RPBE run on TiCoGe2Si2 (R3m), neutral silicon vacancy defect (10-fold site), supercell size: 24 atoms finished: density of states within about 0.4 eV of the Fermi level = 0.450 states/eV per atom
PBE run on NbMo2CN2 (P-6m2), neutral niobium vacancy defect, supercell size: 24 atoms finished: density of states within about 0.4 eV of the Fermi level = 0.305 states/eV per atom
PBEsol run on ordered Ta0.25Nb0.75Co2 (R3m) finished: density of states within about 0.4 eV of the Fermi level = 1.483 states/eV per atom
RPBE run on NbP (P63/mmc), O substituting for P, 25% O finished: density of states within about 0.4 eV of the Fermi level = 0.441 states/eV per atom
r²SCAN run on GaBPAs (P3m1), neutral gallium self-interstitial, supercell size: 36 atoms finished: density of states within about 0.4 eV of the Fermi level = 0.114 states/eV per atom
PBEsol run on fcc Pt, neutral nitrogen in an interstitial position, supercell size: 27 atoms finished: density of states within about 0.4 eV of the Fermi level = 1.298 states/eV per atom
RPBE run on titanium indium oxide TiInO3 (R3c) finished: density of states within about 0.4 eV of the Fermi level = 0.478 states/eV per atom, spin polarisation near the Fermi level = 60.54 %, largest spin moment on one atom = 0.606 μB
r2SCAN+rVV10 run on tungsten nitride WN (P6_3mc), neutral tungsten vacancy defect, supercell size: 36 atoms finished: density of states within about 0.4 eV of the Fermi level = 0.560 states/eV per atom
r²SCAN run on molybdenum ruthenium nitride MoRuN2 (P6_3/mmc), tin replacing molybdenum, Sn doping level: 12.5% finished: density of states within about 0.4 eV of the Fermi level = 0.718 states/eV per atom
r2SCAN+rVV10 run on ordered TiSi0.875Ge0.125 (C2/m) finished: density of states within about 0.4 eV of the Fermi level = 0.537 states/eV per atom
LDA run on niobium molybdenum selenide NbMoSe4 (P-3m1) (remark: doubtful) finished: density of states within about 0.4 eV of the Fermi level = 0.387 states/eV per atom
r²SCAN run on zirconium vanadium carbide ZrVC2 (P4/mmm), neutral carbon vacancy defect (next to 2 V and 4 Zr), biaxial ε∥ = +1.5% on (001), 32 atoms/cell finished: density of states within about 0.4 eV of the Fermi level = 0.425 states/eV per atom
PBE run on zirconium oxide Zr3O (R-3c), neutral oxygen vacancy defect, supercell size: 32 atoms finished: density of states within about 0.4 eV of the Fermi level = 0.672 states/eV per atom
vdW-DF2 run on CsCl-type LiPd (Pm-3m), platinum replacing palladium, 1 out of 16 finished: density of states within about 0.4 eV of the Fermi level = 0.293 states/eV per atom
r²SCAN run on TiSiGe (P2/c) finished: density of states within about 0.4 eV of the Fermi level = 0.334 states/eV per atom
PW91 run on intermetallic MoAl5 (P6_322), neutral aluminum vacancy defect (site 3 of 3), supercell size: 36 atoms finished: density of states within about 0.4 eV of the Fermi level = 0.292 states/eV per atom
r2SCAN+D3(BJ)-ATM+SOC run on intermetallic AuCuSn2 (P312) finished: density of states within about 0.4 eV of the Fermi level = 0.336 states/eV per atom
SCAN run on Hf3CN2 (Immm) finished: density of states within about 0.4 eV of the Fermi level = 0.237 states/eV per atom
r²SCAN run on ordered SnAs0.75P0.25 (Pm-3m) finished: density of states within about 0.4 eV of the Fermi level = 0.319 states/eV per atom
PBEsol run on Hf2S2SeTe (P3m1), Sc substituting for Hf (3-fold site), 12.5% Sc (remark: doubtful: the average over energy may be far from the value at the Fermi level itself, and can even change the other way) finished: density of states within about 0.4 eV of the Fermi level = 0.140 states/eV per atom
PBE run on strontium aluminum silicide SrAl2Si2 (P-3m1), neutral aluminum-on-silicon antisite defect, supercell size: 30 atoms finished: density of states within about 0.4 eV of the Fermi level = 0.208 states/eV per atom
PBE+D3(BJ) run on NbMoS4 (P-3m1), neutral S-on-Mo antisite, 36-atom cell (remark: doubtful) finished: density of states within about 0.4 eV of the Fermi level = 0.458 states/eV per atom
PBEsol run on lutetium telluride LuTe (P6_3/mmc), iodine replacing tellurium, I doping level: 5.56% finished: density of states within about 0.4 eV of the Fermi level = 0.673 states/eV per atom
PBEsol run on lanthanum iron silicide LaFeSi (P4/nmm), zinc replacing iron, 1 out of 8 finished: density of states within about 0.4 eV of the Fermi level = 0.781 states/eV per atom
r2SCAN+rVV10 run on Pt3S2Se4 (P-3m1) finished: density of states within about 0.4 eV of the Fermi level = 0.190 states/eV per atom
SCAN run on intermetallic YNb6Sn6 (P6/mmm) finished: density of states within about 0.4 eV of the Fermi level = 0.373 states/eV per atom
PBE run on Mg2AlIn (P2/m), neutral Al vacancy, 32-atom cell finished: density of states within about 0.4 eV of the Fermi level = 0.396 states/eV per atom
PBEsol run on potassium molybdenum silver carbide KMo2AgC2 (P-6m2), platinum replacing silver, 1 out of 4 finished: density of states within about 0.4 eV of the Fermi level = 0.665 states/eV per atom
PBEsol run on Ba2FeNbO6 (P4/mmm), neutral Ar interstitial, 30-atom cell (remark: not the ground state) finished: density of states within about 0.4 eV of the Fermi level = 0.213 states/eV per atom, spin polarisation near the Fermi level = -46.15 %, net spin moment of the cell = 11.64 μB, largest spin moment on one atom = 3.269 μB
r²SCAN run on C11b WSi2, tin replacing silicon, +2% equibiaxial strain parallel to (001), Sn doping level 10% finished: density of states within about 0.4 eV of the Fermi level = 0.103 states/eV per atom
LDA run on hexagonal close-packed Al finished: density of states within about 0.4 eV of the Fermi level = 0.431 states/eV per atom
LDA run on titanium niobium molybdenum carbide TiNb3Mo2C3 (P3m1), vanadium replacing titanium, 1 out of 4 finished: density of states within about 0.4 eV of the Fermi level = 0.519 states/eV per atom